Calculations on DyFe2B2 (I4/mmm) with DFT-r2SCAN yield a nearest neighbours (Fe–B) of 2.09 Å and a nearest neighbours (Dy–B) of 2.76 Å.
Calculations on KSr$_3$PtO$_6$ (potassium strontium platinum oxide) (R-3c, No. 167) with DFT-r2SCAN yield a nearest neighbours (Pt–O) of 2.02 Å, a nearest neighbours (K–O) of 2.57 Å and a nearest neighbours (Sr–O) of 2.57 Å.
With DFT-r2SCAN, we obtain for Y$_2$SnGe$_2$ (yttrium tin germanide) (Cmmm, No. 65) a nearest neighbours (Ge–Ge) of 2.55 Å, a nearest neighbours (Sn–Ge) of 2.84 Å and a nearest neighbours (Y–Ge) of 2.97 Å.
With DFT-r2SCAN, we obtain for the Li-Sn compound Li$_{13}$Sn$_5$ (P-3m1, No. 164) a nearest neighbours (Li–Sn) of 2.76 Å and a nearest neighbours (Li–Li) of 2.79 Å.
With DFT-r2SCAN, we obtain for NiInTiSe$_3$ (nickel indium titanium selenide) (P2$_1$/m, No. 11) a nearest neighbours (Ni–Se) of 2.34 Å, a nearest neighbours (Ti–Se) of 2.50 Å and a nearest neighbours (In–Se) of 3.01 Å.
Calculations on Rb5Br4Cl (I4/mmm) with r2SCAN+rVV10 yield a nearest neighbours (Rb–Cl) of 3.30 Å and a nearest neighbours (Rb–Br) of 3.37 Å.
With r2SCAN+rVV10, we obtain for NaAg$_2$AuCl$_8$ (sodium silver gold chloride) (P2/m, No. 10) a nearest neighbours (Au–Cl) of 2.31 Å, a nearest neighbours (Ag–Cl) of 2.45 Å and a nearest neighbours (Na–Cl) of 2.64 Å.
With DFT-r2SCAN, we obtain for TiFeGe2 (P4/nmm) a nearest neighbours (Fe–Ge) of 2.50 Å, a nearest neighbours (Ge–Ge) of 2.57 Å and a nearest neighbours (Ti–Ge) of 2.68 Å.
Calculations on K$_2$ThSnS$_4$ (potassium thorium tin sulfide) (P2/m, No. 10) with r2SCAN+rVV10 yield a nearest neighbours (Th–S) of 2.75 Å, a nearest neighbours (Sn–S) of 2.92 Å and a nearest neighbours (K–S) of 3.14 Å.
With r2SCAN+rVV10, we obtain for Ba$_3$Bi$_6$MgSe$_{13}$ (barium bismuth magnesium selenide) (P2$_1$/m, No. 11) a nearest neighbours (Bi–Se) of 2.70 Å, a nearest neighbours (Mg–Se) of 2.80 Å and a nearest neighbours (Ba–Se) of 3.28 Å.
With DFT-r2SCAN, we obtain for SrCa$_2$N$_2$ (strontium calcium nitride) (P-3m1, No. 164) a nearest neighbours (Ca–N) of 2.38 Å and a nearest neighbours (Sr–N) of 2.87 Å.
With DFT-r2SCAN, we obtain for yttrium arsenate (P2$_1$/c, No. 14) a nearest neighbours (As–O) of 1.69 Å and a nearest neighbours (Y–O) of 2.32 Å.
Calculations on C$_3$H$_6$NO$_5$PZn (P2$_1$/c, No. 14) with r2SCAN+rVV10 yield a nearest neighbours (N–H) of 1.03 Å, a nearest neighbours (H–C) of 1.09 Å, a nearest neighbours (C–O) of 1.25 Å, a nearest neighbours (P–O) of 1.51 Å and a nearest neighbours (Zn–O) of 1.91 Å.
Calculations on SrCa$_3$IrO$_6$ (strontium calcium iridium oxide) (C2, No. 5) with DFT-r2SCAN yield a nearest neighbours (Ir–O) of 2.01 Å, a nearest neighbours (Ca–O) of 2.30 Å and a nearest neighbours (Sr–O) of 2.49 Å.
With DFT-r2SCAN, we obtain for the Ho-Au compound Ho$_2$Au (Pnma, No. 62) a nearest neighbours (Ho–Au) of 2.86 Å.
With r2SCAN+rVV10, we obtain for Ba8RhPt2 (C2/m) a nearest neighbours (Ba–Rh) of 2.94 Å and a nearest neighbours (Ba–Pt) of 2.98 Å.
With DFT-r2SCAN, we obtain for VFeAu (I4mm) a nearest neighbours (V–Fe) of 2.54 Å and a nearest neighbours (Fe–Au) of 2.73 Å.
Calculations on Ti2Al (P63/mmc) with DFT-r2SCAN yield a nearest neighbours (Ti–Al) of 2.62 Å and a nearest neighbours (Ti–Ti) of 2.76 Å.
Calculations on Cs$_2$SnTe$_4$ (cesium tin telluride) (Pnma, No. 62) with r2SCAN+rVV10 yield a nearest neighbours (Sn–Te) of 2.73 Å and a nearest neighbours (Cs–Te) of 3.86 Å.
Calculations on the Ba-Au-Ga compound BaAu$_5$Ga$_3$ (Cmcm, No. 63) with DFT-r2SCAN yield a nearest neighbours (Au–Ga) of 2.49 Å and a nearest neighbours (Ba–Au) of 3.59 Å.
Calculations on Sc3AgAl3Ge2 (P-62m) with DFT-r2SCAN yield a nearest neighbours (Al–Ge) of 2.61 Å, a nearest neighbours (Ag–Al) of 2.63 Å and a nearest neighbours (Sc–Ag) of 2.82 Å.
Calculations on MgAlSi (magnesium aluminum silicide) (Pnma, No. 62) with DFT-r2SCAN yield a nearest neighbours (Al–Si) of 2.54 Å and a nearest neighbours (Mg–Si) of 2.78 Å.
Calculations on magnesium selenide (Pm-3n, No. 223) with r2SCAN+rVV10 yield a nearest neighbours (Mg–Se) of 2.57 Å.
With DFT-r2SCAN, we obtain for the La-Pd-Al compound La$_2$Pd$_6$Al (P-3m1, No. 164) a nearest neighbours (Pd–Al) of 2.49 Å and a nearest neighbours (La–Pd) of 2.96 Å.